Compound  Space group  Method  Result
Co₃CuGa₄  P4/mmm  r²SCAN  plasma frequency 4.18 eV; rms Fermi velocity 5.14 ×10⁵ m/s; resistivity times mean free path 14.8 ×10⁻¹⁶ Ω m²; lowest plasma frequency 2.50 eV; highest plasma frequency 4.81 eV; resistivity times mean free path along best axis 11.2 ×10⁻¹⁶ Ω m²
Ti₄Co₂Ni₃  C2/m  r²SCAN  plasma frequency 2.49 eV; rms Fermi velocity 2.14 ×10⁵ m/s; resistivity times mean free path 19.1 ×10⁻¹⁶ Ω m²; lowest plasma frequency 2.33 eV; highest plasma frequency 2.58 eV; resistivity times mean free path along best axis 17.7 ×10⁻¹⁶ Ω m²
Ca₂Pt₂Al₃Sn  Cm  r²SCAN  plasma frequency 4.36 eV; rms Fermi velocity 6.46 ×10⁵ m/s; resistivity times mean free path 17.7 ×10⁻¹⁶ Ω m²; lowest plasma frequency 3.86 eV; highest plasma frequency 5.11 eV; resistivity times mean free path along best axis 13.7 ×10⁻¹⁶ Ω m²
ZrAl₈C₇  R3̄m  r²SCAN  plasma frequency 0.57 eV; rms Fermi velocity 1.65 ×10⁵ m/s; resistivity times mean free path 303 ×10⁻¹⁶ Ω m²; lowest plasma frequency 0.20 eV; highest plasma frequency 0.68 eV; resistivity times mean free path along best axis 218 ×10⁻¹⁶ Ω m²
La2Ce2H9  I4/mmm  r²SCAN  plasma frequency 2.46 eV; rms Fermi velocity 3.80 ×10⁵ m/s; resistivity times mean free path 32.2 ×10⁻¹⁶ Ω m²; lowest plasma frequency 1.78 eV; highest plasma frequency 2.74 eV; resistivity times mean free path along best axis 26.1 ×10⁻¹⁶ Ω m²
IrPt₆Zn  C2/m  r²SCAN  plasma frequency 3.72 eV; rms Fermi velocity 2.55 ×10⁵ m/s; resistivity times mean free path 10.4 ×10⁻¹⁶ Ω m²; lowest plasma frequency 3.59 eV; highest plasma frequency 3.85 eV; resistivity times mean free path along best axis 9.47 ×10⁻¹⁶ Ω m²
ZrTi₂Sb₃  Pmc2₁  r²SCAN  plasma frequency 1.37 eV; rms Fermi velocity 2.16 ×10⁵ m/s; resistivity times mean free path 60.6 ×10⁻¹⁶ Ω m²; lowest plasma frequency 0.92 eV; highest plasma frequency 1.57 eV; resistivity times mean free path along best axis 48.4 ×10⁻¹⁶ Ω m²
CoGaAl  Pnma  r²SCAN  plasma frequency 3.63 eV; rms Fermi velocity 4.11 ×10⁵ m/s; resistivity times mean free path 16.0 ×10⁻¹⁶ Ω m²; lowest plasma frequency 2.85 eV; highest plasma frequency 4.69 eV; resistivity times mean free path along best axis 9.30 ×10⁻¹⁶ Ω m²
Nb₃GaSi  Cmmm  r²SCAN  plasma frequency 2.98 eV; rms Fermi velocity 3.96 ×10⁵ m/s; resistivity times mean free path 23.5 ×10⁻¹⁶ Ω m²; lowest plasma frequency 2.81 eV; highest plasma frequency 3.08 eV; resistivity times mean free path along best axis 22.8 ×10⁻¹⁶ Ω m²
Sc₃NbMn₈  P1  r²SCAN  plasma frequency 1.01 eV; rms Fermi velocity 0.86 ×10⁵ m/s; resistivity times mean free path 44.7 ×10⁻¹⁶ Ω m²; lowest plasma frequency 0.84 eV; highest plasma frequency 1.15 eV; resistivity times mean free path along best axis 35.4 ×10⁻¹⁶ Ω m²
Rh₂Zn  C2/m  r²SCAN  plasma frequency 4.15 eV; rms Fermi velocity 3.26 ×10⁵ m/s; resistivity times mean free path 10.7 ×10⁻¹⁶ Ω m²; lowest plasma frequency 2.68 eV; highest plasma frequency 5.35 eV; resistivity times mean free path along best axis 6.68 ×10⁻¹⁶ Ω m²
Ni₃O₂(BO₃)  Pbam  r2SCAN+U  plasma frequency 0.79 eV; rms Fermi velocity 1.26 ×10⁵ m/s; resistivity times mean free path 107 ×10⁻¹⁶ Ω m²; lowest plasma frequency 0.51 eV; highest plasma frequency 0.92 eV; resistivity times mean free path along best axis 83.1 ×10⁻¹⁶ Ω m²
Hf₆Ga₂B  P6̄2m  r²SCAN  plasma frequency 3.35 eV; rms Fermi velocity 3.33 ×10⁵ m/s; resistivity times mean free path 15.6 ×10⁻¹⁶ Ω m²; lowest plasma frequency 1.86 eV; highest plasma frequency 5.18 eV; resistivity times mean free path along best axis 6.94 ×10⁻¹⁶ Ω m²
Ta4Cu3  P6/mmm  r²SCAN  plasma frequency 3.94 eV; rms Fermi velocity 3.66 ×10⁵ m/s; resistivity times mean free path 12.8 ×10⁻¹⁶ Ω m²; lowest plasma frequency 3.36 eV; highest plasma frequency 4.91 eV; resistivity times mean free path along best axis 9.64 ×10⁻¹⁶ Ω m²
Y₂AgZn₃  Fmmm  r²SCAN  plasma frequency 4.51 eV; rms Fermi velocity 4.93 ×10⁵ m/s; resistivity times mean free path 13.2 ×10⁻¹⁶ Ω m²; lowest plasma frequency 4.01 eV; highest plasma frequency 5.13 eV; resistivity times mean free path along best axis 9.48 ×10⁻¹⁶ Ω m²
La₂Cu₁₅Zn₂  R3̄m  r²SCAN  plasma frequency 3.65 eV; rms Fermi velocity 3.74 ×10⁵ m/s; resistivity times mean free path 15.1 ×10⁻¹⁶ Ω m²; lowest plasma frequency 3.43 eV; highest plasma frequency 4.04 eV; resistivity times mean free path along best axis 13.2 ×10⁻¹⁶ Ω m²
ZnSiP  Cm  r2SCAN+rVV10  plasma frequency 0.70 eV; rms Fermi velocity 3.44 ×10⁵ m/s; resistivity times mean free path 356 ×10⁻¹⁶ Ω m²; lowest plasma frequency 0.47 eV; highest plasma frequency 0.97 eV; resistivity times mean free path along best axis 206 ×10⁻¹⁶ Ω m²
Ca₃Mg₇Sn₄  C2/m  r²SCAN  plasma frequency 2.21 eV; rms Fermi velocity 3.83 ×10⁵ m/s; resistivity times mean free path 41.9 ×10⁻¹⁶ Ω m²; lowest plasma frequency 1.91 eV; highest plasma frequency 2.46 eV; resistivity times mean free path along best axis 37.3 ×10⁻¹⁶ Ω m²
Ba₆AsPo₂I₃  C2/m  r2SCAN+rVV10  plasma frequency 2.86 eV; rms Fermi velocity 5.94 ×10⁵ m/s; resistivity times mean free path 36.5 ×10⁻¹⁶ Ω m²; lowest plasma frequency 2.74 eV; highest plasma frequency 2.93 eV; resistivity times mean free path along best axis 35.1 ×10⁻¹⁶ Ω m²
Co₂HfNb₄Se₁₂  C2/m  r2SCAN+rVV10  plasma frequency 1.59 eV; rms Fermi velocity 3.59 ×10⁵ m/s; resistivity times mean free path 75.3 ×10⁻¹⁶ Ω m²; lowest plasma frequency 0.13 eV; highest plasma frequency 2.72 eV; resistivity times mean free path along best axis 25.9 ×10⁻¹⁶ Ω m²
Y₂Rh₇P₄  Pmn2₁  r²SCAN  plasma frequency 2.16 eV; rms Fermi velocity 2.37 ×10⁵ m/s; resistivity times mean free path 27.4 ×10⁻¹⁶ Ω m²; lowest plasma frequency 1.05 eV; highest plasma frequency 2.56 eV; resistivity times mean free path along best axis 18.0 ×10⁻¹⁶ Ω m²
ErFe₄Ge₂  Pnnm  r²SCAN  plasma frequency 3.11 eV; rms Fermi velocity 3.48 ×10⁵ m/s; resistivity times mean free path 20.0 ×10⁻¹⁶ Ω m²; lowest plasma frequency 2.61 eV; highest plasma frequency 3.47 eV; resistivity times mean free path along best axis 18.5 ×10⁻¹⁶ Ω m²
NaNiUS3  Cmcm  r²SCAN  plasma frequency 1.49 eV; rms Fermi velocity 2.52 ×10⁵ m/s; resistivity times mean free path 56.8 ×10⁻¹⁶ Ω m²; lowest plasma frequency 0.36 eV; highest plasma frequency 2.41 eV; resistivity times mean free path along best axis 21.9 ×10⁻¹⁶ Ω m²
La₂YAs₃  P3̄m1  r2SCAN+rVV10  plasma frequency 0.79 eV; rms Fermi velocity 3.66 ×10⁵ m/s; resistivity times mean free path 307 ×10⁻¹⁶ Ω m²
Sc₅NbGa₆  C2/m  r²SCAN  plasma frequency 2.72 eV; rms Fermi velocity 2.95 ×10⁵ m/s; resistivity times mean free path 23.3 ×10⁻¹⁶ Ω m²; lowest plasma frequency 2.24 eV; highest plasma frequency 2.96 eV; resistivity times mean free path along best axis 19.8 ×10⁻¹⁶ Ω m²
Sc₂Ti₂Ge₂N  I4/mmm  r²SCAN  plasma frequency 2.51 eV; rms Fermi velocity 2.30 ×10⁵ m/s; resistivity times mean free path 20.1 ×10⁻¹⁶ Ω m²; lowest plasma frequency 2.35 eV; highest plasma frequency 2.82 eV; resistivity times mean free path along best axis 18.0 ×10⁻¹⁶ Ω m²
TiCu4ZnAl2  P4/mmm  r²SCAN  plasma frequency 4.86 eV; rms Fermi velocity 5.49 ×10⁵ m/s; resistivity times mean free path 12.6 ×10⁻¹⁶ Ω m²; lowest plasma frequency 4.14 eV; highest plasma frequency 5.18 eV; resistivity times mean free path along best axis 11.5 ×10⁻¹⁶ Ω m²
CeFeSi  P4/nmm  r²SCAN  plasma frequency 2.00 eV; rms Fermi velocity 1.76 ×10⁵ m/s; resistivity times mean free path 24.3 ×10⁻¹⁶ Ω m²; lowest plasma frequency 1.33 eV; highest plasma frequency 2.26 eV; resistivity times mean free path along best axis 18.1 ×10⁻¹⁶ Ω m²
Sc₆HfS₈  Fm3̄m  r²SCAN  plasma frequency 4.49 eV; rms Fermi velocity 5.34 ×10⁵ m/s; resistivity times mean free path 14.4 ×10⁻¹⁶ Ω m²
Sc₄Ni₂In₅  P2/m  r²SCAN  plasma frequency 4.12 eV; rms Fermi velocity 4.84 ×10⁵ m/s; resistivity times mean free path 15.6 ×10⁻¹⁶ Ω m²; lowest plasma frequency 2.86 eV; highest plasma frequency 5.71 eV; resistivity times mean free path along best axis 8.51 ×10⁻¹⁶ Ω m²
La₂Ni₃AgGa₄  P4̄m2  r²SCAN  plasma frequency 4.12 eV; rms Fermi velocity 4.00 ×10⁵ m/s; resistivity times mean free path 12.2 ×10⁻¹⁶ Ω m²; lowest plasma frequency 3.05 eV; highest plasma frequency 4.56 eV; resistivity times mean free path along best axis 9.70 ×10⁻¹⁶ Ω m²
HfNbAg₂Ge₄  P4mm  r²SCAN  plasma frequency 3.27 eV; rms Fermi velocity 5.30 ×10⁵ m/s; resistivity times mean free path 26.5 ×10⁻¹⁶ Ω m²; lowest plasma frequency 2.26 eV; highest plasma frequency 3.67 eV; resistivity times mean free path along best axis 21.2 ×10⁻¹⁶ Ω m²